Within r2SCAN, ScPdSi in Pnma is found to have a nearest-neighbour Pd–Si distance of 2.45 Å and a nearest-neighbour Sc–Si distance of 2.86 Å.
Within r²SCAN+rVV10, CaCu in P6_3/mmc is found to have a smallest copper–copper separation d_min of 2.39 Å and a nearest-neighbour Ca–Cu distance of 3.02 Å.
CaAg(SeO3)2 in C2/c was studied in r2SCAN, where its nearest-neighbour Se–O distance equals 1.68 Å, its nearest-neighbour Ag–O distance equals 2.14 Å and its nearest-neighbour Ca–O distance equals 2.32 Å.
Ca2Ir2GaAl in Ibam was studied in r2SCAN, where its nearest-neighbour Ir–Al distance equals 2.49 Å, its nearest-neighbour Ir–Ga distance equals 2.53 Å and its nearest-neighbour Ca–Ir distance equals 3.11 Å.
Ca3Au4In in R-3m was studied in r2SCAN, where its nearest-neighbour Ca–Au distance equals 3.00 Å and its nearest-neighbour Au–In distance equals 3.09 Å.
Pt6Cu5Au in Immm was studied in r2SCAN, where its nearest-neighbour Pt–Cu distance equals 2.58 Å and its nearest-neighbour Cu–Au distance equals 2.74 Å.
Within r2SCAN, TbNiIn in P-62m is found to have a nearest-neighbour Ni–In distance of 2.66 Å and a nearest-neighbour Tb–Ni distance of 2.93 Å.
Within r²SCAN+rVV10, C9H6Br3N in P-1 is found to have a nearest-neighbour C–H distance of 1.08 Å, a smallest carbon–carbon separation d_min of 1.37 Å, a nearest-neighbour C–N distance of 1.37 Å and a nearest-neighbour C–Br distance of 1.88 Å.
C4H6Cl2CuN2O2 in Pc was studied in r²SCAN+rVV10, where its nearest-neighbour O–H distance equals 0.97 Å, its nearest-neighbour N–H distance equals 1.03 Å, its nearest-neighbour C–H distance equals 1.08 Å, its nearest-neighbour C–O distance equals 1.24 Å, its nearest-neighbour C–N distance equals 1.33 Å and its nearest-neighbour Cu–O distance equals 1.98 Å.
Within r2SCAN, SrPtGaAl2 in I4mm is found to have a nearest-neighbour Pt–Al distance of 2.51 Å, a nearest-neighbour Pt–Ga distance of 2.58 Å and a nearest-neighbour Sr–Ga distance of 3.24 Å.
C5H16ClN2O4PPd in P-1 was studied in r²SCAN+rVV10, where its nearest-neighbour H–Cl distance equals 2.28 Å.
Cs2HgTeBr6 in Fm-3m was studied in r²SCAN+rVV10, where its nearest-neighbour Te–Br distance equals 2.78 Å, its nearest-neighbour Hg–Br distance equals 2.92 Å and its nearest-neighbour Cs–Br distance equals 4.03 Å.
CuAu2GeSe4 in I-4 was studied in r2SCAN, where its nearest-neighbour Cu–Se distance equals 2.38 Å, its nearest-neighbour Ge–Se distance equals 2.42 Å and its nearest-neighbour Au–Se distance equals 2.57 Å.
ThMgZn4 in P6/mmm was studied in r2SCAN, where its smallest zinc–zinc separation d_min equals 2.50 Å, its nearest-neighbour Mg–Zn distance equals 2.90 Å and its nearest-neighbour Th–Zn distance equals 3.22 Å.
Within r²SCAN+U, Na3Pu2F8 in Cmmm is found to have a nearest-neighbour Na–F distance of 2.29 Å and a nearest-neighbour Pu–F distance of 2.38 Å.
Within r2SCAN, Sc2HfInC in P4/mmm is found to have a nearest-neighbour Hf–C distance of 2.26 Å, a nearest-neighbour Sc–C distance of 2.26 Å and a nearest-neighbour Sc–In distance of 3.19 Å.